DFT results

With DFT-HSE06, we obtain for P [#38] a calculated least direct gap of 1.78 eV and a calculated band gap with spin-orbit coupling of 1.53 eV. Experiment gives P (black phosphorus) a band gap of 0.3 eV (multilayer). Experiment gives P (black phosphorus, Cmce) a band gap of 0.3 eV (bulk).
Calculations on AgZn2InTe4 [I-42m] with DFT-HSE06 yield a calculated least direct gap of 1.53 eV, a calculated band gap with spin-orbit coupling of 1.25 eV and a calculated least direct gap with spin-orbit coupling of 1.25 eV.
With DFT-HSE06, we obtain for SrCaZnF6 [P-31c] a calculated least direct gap of 7.79 eV and a calculated band gap with spin-orbit coupling of 7.78 eV.
Calculations on CeMoO4Br [Pc] with DFT-HSE06 yield a calculated least direct gap of 2.71 eV.
Calculations on K2Ca3Si3O10 [P-1] with DFT-HSE06 yield a calculated least direct gap of 6.02 eV and a calculated band gap with spin-orbit coupling of 5.85 eV.
Calculations on YCe$_{2}$K$_{3}$O$_{6}$ [#12] with DFT-HSE06 yield a calculated least direct gap of 2.83 eV.
Calculations on TaUNa$_{2}$O$_{6}$ [#99] with r2SCAN+U yield a calculated least direct gap of 2.57 eV and a calculated band gap with spin-orbit coupling of 2.24 eV.
With DFT-HSE06, we obtain for BaC$_{2}$S$_{2}$O$_{6}$F$_{6}$ [#15] a calculated least direct gap of 8.53 eV and a calculated band gap with spin-orbit coupling of 8.53 eV.
With DFT-HSE06, we obtain for C11H9CuIN3O [P-1] a calculated least direct gap of 2.67 eV, a calculated band gap with spin-orbit coupling of 2.63 eV and a calculated least direct gap with spin-orbit coupling of 2.63 eV.
With DFT-HSE06, we obtain for MgAs$_{2}$O$_{4}$ [#135] a calculated least direct gap of 4.16 eV and a calculated band gap with spin-orbit coupling of 4.15 eV.
Calculations on HgAg$_{2}$SF$_{2}$ [#63] with DFT-HSE06 yield a calculated least direct gap of 2.51 eV, a calculated band gap with spin-orbit coupling of 2.18 eV and a calculated least direct gap with spin-orbit coupling of 2.51 eV.
Calculations on NdNaP$_{4}$O$_{12}$ [#14] with DFT-r2SCAN (remark: 4f levels left out) yield a calculated least direct gap of 6.51 eV.
Calculations on AlMgKH$_{6}$ [#149] with DFT-HSE06 yield a calculated least direct gap of 4.19 eV and a calculated band gap with spin-orbit coupling of 4.17 eV.
Calculations on ThLi$_{2}$K$_{2}$O$_{4}$ [#12] with DFT-HSE06 yield a calculated least direct gap of 5.26 eV, a calculated band gap with spin-orbit coupling of 4.84 eV and a calculated least direct gap with spin-orbit coupling of 5.15 eV.
With DFT-HSE06, we obtain for MgAg$_{6}$S$_{4}$ [#137] a calculated least direct gap of 1.61 eV and a calculated band gap with spin-orbit coupling of 1.55 eV.
Calculations on Sc$_{2}$Cd$_{3}$Ge$_{3}$O$_{12}$ [#230] with DFT-HSE06 yield a calculated least direct gap of 4.23 eV and a calculated band gap with spin-orbit coupling of 4.17 eV.